According to r²SCAN on HSE06 geometries, La on Hf's site next to a vacancy of O in HfSiO4 [I41/amd] (charge 0, spin 1/2, about Cs symmetry, nucleus: O with 1 Si at 1.62 Å and 2 Hf at 2.13 to 2.29 Å, 1.62 Å from the atom with the most spin, mean of 2 alike) (remark: this charge is never the stable one) has an oxygen-17 quadrupole coupling constant (QCC) of -2.85 MHz and an atomic spin population (Voronoi partitioning) of 0.060 electrons.

According to r2SCAN meta-GGA, a complex of an Al substitutional on Ga and a Zn monovacancy (AlGa–VZn) in indium gallium zinc oxide (InGaZnO4) [P2/m] (with its cations ordered, net spin 1 μB at charge -1 and 0 μB at charge -2) (remark: one charge is never the lowest (negative U); this method missed its lab check) has an E(-/2-) - E_VBM of 0.52 eV and an E_CBM - E(-/2-) of 1.28 eV.

According to r2SCAN meta-GGA, a complex of a Hf substitutional on Si and Na at an interstitial site (Hf_Si–Na_i) in α-quartz SiO2 [P3221] (net spin 0 μB at charge +1 and 1 μB at charge 0) (remark: one charge is never the lowest (negative U); such values missed their lab check) has a lattice relaxation energy in charge state +1, starting from the relaxed structure of charge state 0 of 1.57 eV, a mean number of phonons emitted (Huang–Rhys factor) on relaxing in charge state +1 from the charge 0 geometry of 58, a ħω_eff, charge state q = +1, along the +1/0 configuration coordinate of 22 meV, a ħω_eff, charge state q = 0, along the +1/0 configuration coordinate of 25 meV and a PL band width W(0 K) for hole capture by the 0 state of 0.61 eV.

According to harmonic transition-state theory on RPBE//rev-vdW-DF2, the conversion of adsorbed 1,3-cyclohexadiene into cyclo[CH2CHCHCHCHCH]* and H* on Mo(110) precovered with 2.9 (CH3)3CN/nm² (1.75 nm² cell, chd: 1,3-cyclohexadiene) (remark: may be too fast, as any rise to the separated fragments isn't counted; the reactant is unbound in this method, so this means little) has a 200 °C forward rate constant, log10(k/s⁻¹) of 10.1, a 300 °C forward rate constant, log10(k/s⁻¹) of 10.6 and a 400 °C forward rate constant, log10(k/s⁻¹) of 10.9.

At the r2SCAN meta-GGA level, a complex of a Hf substitutional on Si and O at an interstitial site (Hf_Si–O_i) in beta-Si3N4 (charge -2) shows a net Bader charge of one silicon atom located 6.2 Å from the centre of the defect of 3.07 e.

At the DFT (PBEsol) level, Al impurity at the coincidence interface of (111)-oriented Ir and (0001)-oriented Ti (one solute atom per 1.02 nm², matched at 16:13 surface cells, rotated by 13.9°, Ti strained by 2.7% and 2.7%) (remark: the same calculation in r2SCAN missed its lab check; an idealized interface, with no sites tried inside the Ti; the interface's composition is only metastable; a lower structure may exist; the conductor would break within itself first) shows a ΔW_sep per solute atom (Rice-Wang), solute on the Ti fracture surface, negative for embrittlement of 1.54 eV.

According to LAK on r²SCAN geometries, a Ga atom (neighbours O at 1.86, 1.86 and 1.89 Å; H at 1.69 Å; nearest metal Zn at 2.82 Å; 1.69 Å from the defect) at an O vacancy holding one H (charge 0; as H on metal; the missing O was bonded to 1 Ga and 2 Zn; nearest metals Ga at 1.7 Å, Zn at 2.0 Å, Zn at 2.1 Å, Ga at 2.9 Å and Zn at 3.3 Å) in amorphous Ga-Zn oxide (Ga:Zn = 1:1) (remark: not checked against measurements; a learned potential made the glass; it may ionize in a larger cell; the isotropic part lacks core polarization; this form is never the stable one in HSE06) has a ⁶⁹Ga isotropic HFC constant of 35.0 MHz, a principal ⁶⁹Ga hyperfine coupling constant of smallest magnitude of 17.0 MHz, an intermediate-magnitude principal value of the ⁶⁹Ga hyperfine tensor of 24.0 MHz and a largest-magnitude principal value of the ⁶⁹Ga hyperfine tensor of 65.0 MHz.

At the LAK ΔSCF on r²SCAN geometries level, an In atom (neighbours O at 2.04, 2.09, 2.13, 2.13 and 2.39 Å; nearest metal Ga at 3.12 Å; 2.67 Å from the defect) at an O vacancy (charge +2; the missing O was bonded to 1 In and 2 Ga; nearest metals Ga at 2.5 Å, In at 2.7 Å, In at 3.4 Å, Ga at 3.6 Å and Ga at 3.7 Å) in amorphous In-Ga oxide (In:Ga = 1:5) (remark: not checked against measurements; a learned potential made the glass; includes a lasting rearrangement of the glass; without the cell's charged background, about 0.2 eV higher per unit of positive charge) shows an In 3d XPS binding energy shift vs. the mean over In atoms in the defect-free film of 0.42 eV.